Nb9Mo7 in Pm-3m by r2SCAN -> volume 17 Å³ per atom